formula	symmetry	method	calculated band gap [eV]
K2MgHfS4	I-42m	r²SCAN+rVV10	3.26
SrCa(O2)2	C2	HSE06	5.10